DFT results

r²SCAN predicts that Cu substituting for In in indium(III) phosphide (charge state -2) (remark: such values missed their lab check, which had only other elements; one k-point can split like atoms by about 0.3 eV) has an initial-state E_B(defective) − E_B(pristine) for P 2p, averaged over 4 atoms 2.3 Å from the defect center of -0.74 eV and an initial-state E_B(defective) − E_B(pristine) for In 3d, averaged over 11 atoms 4.1 Å from the defect center of -0.55 eV.